First-principles data

DFT-HSE06 gives Ni₂Ga₂Al intermetallic (P3̄m1) (ε_biax = -0.5% in the (0001) plane) a lowest zone-center optical phonon frequency (negative if imaginary) of 158.1 cm^-1.
PET-MAD-S 1.6+D3(BJ) (machine-learned potential) gives Ba₄Te₃O (Pm3̄m) a lowest zone-center optical phonon frequency (negative if imaginary) of -147.3 cm^-1.